Computed values

Calculations on Ag2MgSiTe4 (space group I-42m) (biaxial ε∥ = -3%, (100) plane) with MACE-MPA-0 (machine-learned potential) (remark: without LO-TO splitting) yield a highest optical phonon frequency at Γ of 320 cm-1. With PET-OMAD-S (machine-learned potential), we obtain for SrBaPBr (space group R3m) a minimum optical phonon frequency ω_min at the Γ point (imaginary modes negative) of 58.94 cm-1, an orientation-averaged phonon thermal conductivity at 300 K of 1.172 W m⁻¹ K⁻¹, a κph(300 K) perpendicular to the c axis of 1.400 W m⁻¹ K⁻¹, a c-axis lattice thermal conductivity at 300 K of 0.715 W m⁻¹ K⁻¹ and a Tr(κL)/3 at 300 K with zero isotopic mass variance of 1.175 W m⁻¹ K⁻¹. With DFT-PBEsol, we obtain for ordered GeTe0.75Se0.25 (space group R3m) an enthalpy of formation of -0.1 eV atom⁻¹. Calculations on SrCu2O2 (space group I41/amd) (-0.8% uniaxial strain along [110]) with DFT (r2SCAN) yield an a of 5.446 Å, a unit cell dimension c of 9.812 Å, a theoretical density of 5.632 g cm⁻³, a mean nearest-neighbor separation of 1.957 Å, a shortest O–neighbor distance in the first coordination shell of 1.833 Å and a longest O–neighbour distance in the first coordination sphere of 1.833 Å. In experiments on unstrained SrCu2O2 (I41/amd), a = 5.48 Å (single crystal, X-ray diffraction) and the density is 5.51 g/cm³ (single crystal, direct density measurement).